Calculated properties

Q: What does HSE06 give for Cu_Al in Ga₇AlAs₈ (gallium aluminum arsenide) (space group #216) (an ordered alloy) (remark: this charge state isn't settled)?
A: The distance from the Cu atom to its nearest neighbour, As (charge +1) is 2.34 Å and the displacement of the Cu atom from the lattice site (charge +1) is 0.01 Å.